Simulation summary

Crystal  Space group  System  Method  N(E) within ~0.4 eV of EF [states/eV per atom]
intermetallic Ca2AgIn8  P4/mmm  neutral Ag vacancy, simulation box of 44 atoms  HSE12  0.360